| compound | space group | system | method | remark | result |
|---|---|---|---|---|---|
| MgVO3 | Cmcm, orthorhombic | +1.6% biaxial strain in (100), no Poisson relaxation | DFT-HSE06 | - | max. atomic spin moment m_s 0.791 μ_B; strain energy E_s 6.622 meV per atom; avg. in-plane stress (+ = tension) 4.642 GPa |
| TiSn2Se6 | C2/m | - | rVV10 | - | heat of formation -0.5 eV per atom |
| Zn3SSeTe | Imm2 | - | Stillinger-Weber (force field) | - | lowest zone-center optical phonon frequency (negative if imaginary) 88.57 1/cm |
| ordered Sr0.25Ca0.75Te0.5S0.5 | Cmmm, orthorhombic | under biaxial strain of +1.5% in the (001) plane | DFT-HSE06 | - | calculated E_g 2.7 eV |
| ZnC4H4SeS3 | P1, triclinic | under 2 GPa pressure | DFT (LDA) | - | calculated E_g 1.9 eV |
| ordered SrMnSn0.75Ge0.25 | I4mm, tetragonal | - | DFT-PBEsol | not the ground state | heat of formation -0.2 eV per atom |
| ordered Mg0.25Cd0.25Zn0.5S | Cm, monoclinic | under biaxial strain of +1.6% in the (001) plane | PET-OMat-S (machine-learned potential) | - | volume per atom 23 Å^3/atom |
| SrSc2O4 | Ama2 | +0.5% biaxial strain in the (010) plane | DFT-HSE06 | - | calculated E_g (direct) 5.030 eV |